Task: estimate the HSE06 result for a scheelite-type CrO4Sr(001) slab (6.1 Å film).
Answer: nearest-neighbor distance averaged over all atoms 1.773 angstrom, distance between the top and bottom atomic planes of the slab 4.930 angstrom and closest atom–atom distance 1.610 angstrom

Task: estimate the HSE06 result for a Cl6InNiRb(11-20) slab (space group P312) (9.5 Å film).
Answer: nearest-neighbor distance averaged over all atoms 2.471 angstrom, distance between the top and bottom atomic planes of the slab 9.492 angstrom and closest atom–atom distance 2.224 angstrom

Task: estimate the PBEsol result for the (110) surface of FePtCu2 (space group P4mm) (7.6 Å film).
Answer: nearest-neighbor distance averaged over all atoms 2.471 angstrom, distance between the top and bottom atomic planes of the slab 5.737 angstrom and closest atom–atom distance 2.406 angstrom

Q: What does r2SCAN give for an AlCCrTa(11-20) slab (space group P-6m2) (4.5 Å film) (remark: doubtful: the cell's symmetry or starting geometry may have kept it from a lower structure)?
A: The nearest-neighbor distance averaged over all atoms is 2.143 angstrom, the distance between the top and bottom atomic planes of the slab is 2.964 angstrom and the closest atom–atom distance is 1.901 angstrom.

Q: What does HSE06 give for the (001) surface of AuInTe2 (space group I-42m) (13.8 Å film)?
A: The nearest-neighbor distance averaged over all atoms is 2.645 angstrom, the distance between the top and bottom atomic planes of the slab is 11.12 angstrom and the closest atom–atom distance is 2.569 angstrom.

Q: What does PBEsol give for a rhombohedral Po(10-10) slab (5.5 Å film)?
A: The nearest-neighbor distance averaged over all atoms is 2.863 angstrom, the distance between the top and bottom atomic planes of the slab is 3.721 angstrom and the closest atom–atom distance is 2.863 angstrom.

Q: What does r²SCAN+D3(BJ) give for a two-dimensional (2D) nanosheet of HfSSe3Zr (space group Cm) (1 layer)?
A: The nearest-neighbor distance averaged over all atoms is 2.609 angstrom, the vertical distance between the top and bottom atoms is 3.170 angstrom, the a-axis lattice constant is 3.742 angstrom and the b is 6.477 angstrom.

Q: What does PBEsol give for a CuSbTe(001) slab (space group Pnma) (9.0 Å film)?
A: The nearest-neighbor distance averaged over all atoms is 2.485 angstrom, the distance between the top and bottom atomic planes of the slab is 7.843 angstrom and the closest atom–atom distance is 2.415 angstrom.

Task: estimate the HSE06 result for a CaCr2O8Sr(100) slab (space group I-4m2) (11.1 Å film).
Answer: nearest-neighbor distance averaged over all atoms 1.760 angstrom, distance between the top and bottom atomic planes of the slab 10.02 angstrom and closest atom–atom distance 1.590 angstrom

Q: What does r2SCAN give for a FeIrLaSi2(100) slab (space group I-4m2) (8.1 Å film)?
A: The nearest-neighbor distance averaged over all atoms is 2.472 angstrom, the distance between the top and bottom atomic planes of the slab is 6.482 angstrom and the closest atom–atom distance is 2.323 angstrom.

Task: estimate the r2SCAN result for the (110) surface of OsRuP4 (space group P2/m) (12.6 Å film).
Answer: nearest-neighbor distance averaged over all atoms 2.261 angstrom, distance between the top and bottom atomic planes of the slab 10.78 angstrom and closest atom–atom distance 2.222 angstrom

Q: What does HSE06 give for an AlAsGaSb(100) slab (space group Pmm2) (14.6 Å film)?
A: The nearest-neighbor distance averaged over all atoms is 2.523 angstrom, the distance between the top and bottom atomic planes of the slab is 13.34 angstrom and the closest atom–atom distance is 2.432 angstrom.

Q: What does r2SCAN give for a CoV8(110) slab (space group I4/mmm) (12.3 Å film)?
A: The nearest-neighbor distance averaged over all atoms is 2.487 angstrom, the distance between the top and bottom atomic planes of the slab is 10.18 angstrom and the closest atom–atom distance is 2.442 angstrom.

Task: estimate the r2SCAN result for a PtSiZr(10-10) slab (space group P6_3mc) (14.6 Å film).
Answer: nearest-neighbor distance averaged over all atoms 2.559 angstrom, distance between the top and bottom atomic planes of the slab 13.24 angstrom and closest atom–atom distance 2.379 angstrom

Q: What does r2SCAN give for a PbTe2(001) slab (space group Pa-3) (11.4 Å film)?
A: The nearest-neighbor distance averaged over all atoms is 2.882 angstrom, the distance between the top and bottom atomic planes of the slab is 8.926 angstrom and the closest atom–atom distance is 2.746 angstrom.

Q: What does r2SCAN give for an AlNi4(001) slab (space group I4/m) (3.5 Å film)?
A: The nearest-neighbor distance averaged over all atoms is 2.386 angstrom, the distance between the top and bottom atomic planes of the slab is 1.914 angstrom and the closest atom–atom distance is 2.371 angstrom.

Q: What does r2SCAN give for a NbNi3(001) slab (space group Pmmn) (13.5 Å film)?
A: The nearest-neighbor distance averaged over all atoms is 2.476 angstrom, the distance between the top and bottom atomic planes of the slab is 11.82 angstrom and the closest atom–atom distance is 2.425 angstrom.

Task: estimate the r2SCAN result for a CoRh3Ru3(11-20) slab (space group R3m) (6.6 Å film).
Answer: nearest-neighbor distance averaged over all atoms 2.519 angstrom, distance between the top and bottom atomic planes of the slab 5.178 angstrom and closest atom–atom distance 2.342 angstrom

Task: estimate the PBEsol result for an Al4Co3Mn(110) slab (space group P4/mmm) (8.0 Å film).
Answer: nearest-neighbor distance averaged over all atoms 2.417 angstrom, distance between the top and bottom atomic planes of the slab 6.232 angstrom and closest atom–atom distance 2.374 angstrom

Q: What does r2SCAN give for an AgPt(10-10) slab (space group P-3m1) (9.6 Å film)?
A: The nearest-neighbor distance averaged over all atoms is 2.735 angstrom, the distance between the top and bottom atomic planes of the slab is 8.448 angstrom and the closest atom–atom distance is 2.677 angstrom.

Task: estimate the r2SCAN result for an AgCd2GaO4(100) slab (space group I-42m) (5.1 Å film).
Answer: nearest-neighbor distance averaged over all atoms 1.967 angstrom, distance between the top and bottom atomic planes of the slab 4.097 angstrom and closest atom–atom distance 1.816 angstrom

Q: What does r2SCAN give for an In3SbTe2(10-10) slab (space group P-3m1) (14.9 Å film)?
A: The nearest-neighbor distance averaged over all atoms is 2.974 angstrom, the distance between the top and bottom atomic planes of the slab is 14.08 angstrom and the closest atom–atom distance is 2.893 angstrom.

Task: estimate the r²SCAN+D3(BJ) result for a two-dimensional (2D) nanosheet of O5SeU (space group P2_1/m) (2 layers).
Answer: nearest-neighbor distance averaged over all atoms 1.731 angstrom, vertical distance between the top and bottom atoms 8.679 angstrom and mean layer spacing 5.394 angstrom

Task: estimate the r²SCAN+D3(BJ) result for a two-dimensional (2D) nanosheet of HfSTe (space group Pm) (1 layer).
Answer: nearest-neighbor distance averaged over all atoms 2.645 angstrom, vertical distance between the top and bottom atoms 3.637 angstrom, a-axis lattice constant 3.816 angstrom and b 6.549 angstrom

Task: estimate the r2SCAN result for an IrO4Ru(110) slab (space group I4_1md) (11.2 Å film).
Answer: nearest-neighbor distance averaged over all atoms 1.929 angstrom, distance between the top and bottom atomic planes of the slab 10.85 angstrom and closest atom–atom distance 1.896 angstrom

Task: estimate the r2SCAN result for the (010) surface of WMoGe2Si2 (space group Amm2) (4.6 Å film).
Answer: nearest-neighbor distance averaged over all atoms 2.526 angstrom, distance between the top and bottom atomic planes of the slab 3.051 angstrom and closest atom–atom distance 2.473 angstrom

Task: estimate the HSE06 result for a CKNO(11-20) slab (space group R3m) (6.2 Å film).
Answer: nearest-neighbor distance averaged over all atoms 1.567 angstrom, distance between the top and bottom atomic planes of the slab 4.049 angstrom and closest atom–atom distance 1.180 angstrom

Task: estimate the r2SCAN result for an AlGaIn2Te4(100) slab (space group C2) (10.5 Å film).
Answer: nearest-neighbor distance averaged over all atoms 2.748 angstrom, distance between the top and bottom atomic planes of the slab 10.96 angstrom and closest atom–atom distance 2.494 angstrom

Task: estimate the HSE06 result for a Cd2MgS2Se(100) slab (space group Imm2) (6.2 Å film).
Answer: nearest-neighbor distance averaged over all atoms 2.480 angstrom, distance between the top and bottom atomic planes of the slab 4.620 angstrom and closest atom–atom distance 2.421 angstrom

Task: estimate the r²SCAN+D3(BJ) result for a two-dimensional (2D) nanosheet of NiSTe (space group P3m1) (4 layers).
Answer: nearest-neighbor distance averaged over all atoms 2.387 angstrom, vertical distance between the top and bottom atoms 17.19 angstrom and mean layer spacing 4.901 angstrom

Q: What does r2SCAN give for an Al5IrNi3Pt(110) slab (space group P4mm) (6.2 Å film)?
A: The nearest-neighbor distance averaged over all atoms is 2.475 angstrom, the distance between the top and bottom atomic planes of the slab is 4.603 angstrom and the closest atom–atom distance is 2.371 angstrom.

Task: estimate the r2SCAN result for a HfInNb(110) slab (space group I4mm) (12.5 Å film).
Answer: nearest-neighbor distance averaged over all atoms 2.895 angstrom, distance between the top and bottom atomic planes of the slab 10.76 angstrom and closest atom–atom distance 2.820 angstrom